Simulation summary

Calculations on C14H10Au2CuN6 (P21/c) with r2SCAN+rVV10 yield a hole band mass in a direction inclined at 17° to [100] of 32 m0.